Q: What does LDA give for rutile TiO$_{2}$ with 1 Ti replaced by Al and 1 O by F in a supercell of 8 formula units (IrO$_{2}$-clamped (101) epitaxial film, most stable arrangement identified, space group P1, ideal rutile axis convention, fixed-strain monodomain values at 0 K) (remark: the same calculation in r2SCAN+rVV10 missed its lab check; for one orientation of the dopants; r2SCAN+rVV10 missed a lab check of how strain shifts anatase's soft mode; undoped rutile TiO2 comes out much too soft)?
A: The polarization induced by 1 MV/cm (normal to the film, in the softer sense) is 8.65 μC/cm² and the energy density stored at 1 MV/cm (normal to the film, in the softer sense) is 4.34 J/cm³.

Q: What does PBEsol give for NaCl-type MgO with 1 Be substituted for Mg per 16 formula units ((001) film at -1% biaxial strain, space group Cm, pseudocubic axes a ≤ b, single domain at 0 K and fixed strain) (remark: not checked against measurements; r2SCAN+rVV10 missed a lab check of how strain shifts anatase's soft mode; r2SCAN+rVV10 misses the rise in permittivity seen in real (Be,Mg)O films)?
A: The polarization induced by 1 MV/cm (normal to the film, in the softer sense) is 0.93 μC/cm² and the energy density stored at 1 MV/cm (normal to the film, in the softer sense) is 0.47 J/cm³.

Task: estimate the r²SCAN+rVV10 with PBEsol's Born charges and ε∞ result for Ba-doped SrTiO$_{3}$ perovskite (1 Ba replacing Sr per 4 f.u.) (pseudomorphic (001) layer, in-plane strain ε$_{xx}$ = ε$_{yy}$ = -1%, P4mm, pseudocubic axes b ≥ a, one domain, constant-strain conditions at 0 K) (remark: this method missed its lab check; for one orientation of the dopants; the cell is polar, so this may be a frozen ferroelectric's response; r2SCAN+rVV10 missed a lab check of how strain shifts anatase's soft mode; omits the quantum motion that keeps real SrTiO3 non-polar).
Answer: polarization induced by 1 MV/cm (normal to the film, in the softer sense) 6.45 μC/cm² and energy density stored at 1 MV/cm (normal to the film, in the softer sense) 3.57 J/cm³

Q: What does PBEsol give for perovskite SrTiO3 with 4 Ba for Sr in 8 formula units (one quasi-random cell, (001) film at 0% biaxial strain, space group Cc, pseudocubic axes a ≤ b, single domain at 0 K and fixed strain) (remark: the same calculation in r2SCAN+rVV10 missed its lab check; for one orientation of the dopants; seems to include a switch that may be irreversible; the cell is polar, so this may be a frozen ferroelectric's response; r2SCAN+rVV10 missed a lab check of how strain shifts anatase's soft mode; omits the quantum motion that keeps real SrTiO3 non-polar)?
A: The polarization induced by 1 MV/cm (normal to the film, in the softer sense) is 43.01 μC/cm² and the energy density stored at 1 MV/cm (normal to the film, in the softer sense) is 3.55 J/cm³.

Q: What does PBEsol give for perovskite-phase CaTiO$_{3}$ ((001) film at -2% biaxial strain, space group Pm, pseudocubic axes a ≤ b, single domain at 0 K and fixed strain) (remark: the same calculation in r2SCAN+rVV10 missed its lab check; the cell is polar, so this may be a frozen ferroelectric's response; r2SCAN+rVV10 missed a lab check of how strain shifts anatase's soft mode; r2SCAN+rVV10 overestimates undoped CaTiO3's permittivity)?
A: The polarization induced by 1 MV/cm (normal to the film, in the softer sense) is 7.51 μC/cm² and the energy density stored at 1 MV/cm (normal to the film, in the softer sense) is 4.36 J/cm³.

Task: estimate the PBEsol result for rutile-structured TiO$_{2}$ with 2 lanthanum substituted for titanium and 1 missing oxygen atom per 8 formula units (most stable arrangement found, (001)-oriented film, +2% in-plane biaxial strain, P1 symmetry, axes of the ideal rutile cell, a ≤ b, monodomain, clamped-cell response at 0 K) (remark: the same calculation in r2SCAN+rVV10 missed its lab check; the rutile cell is partly reconstructed; the cell is polar, so this may be a frozen ferroelectric's response; r2SCAN+rVV10 missed a lab check of how strain shifts anatase's soft mode; undoped rutile TiO2 comes out much too soft).
Answer: polarization induced by 1 MV/cm (normal to the film, in the softer sense) 2.91 μC/cm² and energy density stored at 1 MV/cm (normal to the film, in the softer sense) 1.46 J/cm³

Q: What does r²SCAN+rVV10 with PBEsol's Born charges and ε∞ give for perovskite SrTiO3 with 3 Ba for Sr in 4 formula units (lowest arrangement found, (001) film clamped to the lattice of SrRuO3, space group P4mm, pseudocubic axes a ≤ b, single domain at 0 K and fixed strain) (remark: this method missed its lab check; for one orientation of the dopants; the cell is polar, so this may be a frozen ferroelectric's response; r2SCAN+rVV10 missed a lab check of how strain shifts anatase's soft mode; omits the quantum motion that keeps real SrTiO3 non-polar)?
A: The polarization induced by 1 MV/cm (normal to the film, in the softer sense) is 2.30 μC/cm² and the energy density stored at 1 MV/cm (normal to the film, in the softer sense) is 1.20 J/cm³.

Q: What does r²SCAN+rVV10 with PBEsol's Born charges and ε∞ give for Sn-doped rutile TiO$_{2}$ (1 Sn replacing Ti in 8 formula units) (P1 structure, (101) film constrained to the MoO$_{2}$ lattice, directions refer to the ideal rutile cell, single-domain response at fixed strain and 0 K) (remark: this method missed its lab check; for one orientation of the dopants; the cell is polar, so this may be a frozen ferroelectric's response; r2SCAN+rVV10 missed a lab check of how strain shifts anatase's soft mode; undoped rutile TiO2 comes out much too soft)?
A: The polarization induced by 1 MV/cm (normal to the film, in the softer sense) is 10.79 μC/cm² and the energy density stored at 1 MV/cm (normal to the film, in the softer sense) is 5.42 J/cm³.

Q: What does LDA give for rutile-structured TiO$_{2}$ with 2 aluminum substituted for titanium and 1 missing oxygen atom per 16 formula units (most stable structure found, P1 symmetry, monodomain (110) film epitaxially constrained to SnO$_{2}$, axes referred to ideal rutile with a ≤ b, evaluated at fixed strain and 0 K) (remark: the same calculation in r2SCAN+rVV10 missed its lab check; the rutile cell can't hold a distortion that may lower it; for one orientation of the dopants; the cell is polar, so this may be a frozen ferroelectric's response; r2SCAN+rVV10 missed a lab check of how strain shifts anatase's soft mode; undoped rutile TiO2 comes out much too soft)?
A: The polarization induced by 1 MV/cm (normal to the film, in the softer sense) is 3.13 μC/cm² and the energy density stored at 1 MV/cm (normal to the film, in the softer sense) is 1.58 J/cm³.

Q: What does LDA give for perovskite SrTiO3 with 3 Ba for Sr in 4 formula units (lowest arrangement found, (111) film at +2% biaxial strain, space group Pm, pseudocubic axes a ≤ b ≤ c, single domain at 0 K and fixed strain) (remark: the same calculation in r2SCAN+rVV10 missed its lab check; for one orientation of the dopants; the cell is polar, so this may be a frozen ferroelectric's response; r2SCAN+rVV10 missed a lab check of how strain shifts anatase's soft mode; omits the quantum motion that keeps real SrTiO3 non-polar)?
A: The polarization induced by 1 MV/cm (normal to the film, in the softer sense) is 5.34 μC/cm² and the energy density stored at 1 MV/cm (normal to the film, in the softer sense) is 2.72 J/cm³.

Task: estimate the PBEsol result for perovskite-phase KTaO$_{3}$ (pseudomorphic (001) layer, in-plane strain ε$_{xx}$ = ε$_{yy}$ = -1%, P4mm, pseudocubic axes b ≥ a, one domain, constant-strain conditions at 0 K) (remark: the same calculation in r2SCAN+rVV10 missed its lab check; functionals disagree on how polar it is; seems to include a switch that may be irreversible; the cell is polar, so this may be a frozen ferroelectric's response; r2SCAN+rVV10 missed a lab check of how strain shifts anatase's soft mode; the soft mode is very sensitive to the pseudopotentials).
Answer: polarization induced by 1 MV/cm (normal to the film, in the softer sense) 35.82 μC/cm² and energy density stored at 1 MV/cm (normal to the film, in the softer sense) 2.41 J/cm³

Task: estimate the LDA result for rutile-structured TiO$_{2}$ with 2 yttrium substituted for titanium and 1 missing oxygen atom per 8 formula units (lowest arrangement found, (110) film clamped to the lattice of SnO2, space group Imm2, the ideal rutile cell's axes a ≤ b, single domain at 0 K and fixed strain) (remark: the same calculation in r2SCAN+rVV10 missed its lab check; for one orientation of the dopants; r2SCAN+rVV10 missed a lab check of how strain shifts anatase's soft mode; undoped rutile TiO2 comes out much too soft).
Answer: polarization induced by 1 MV/cm (normal to the film, in the softer sense) 1.19 μC/cm² and energy density stored at 1 MV/cm (normal to the film, in the softer sense) 0.60 J/cm³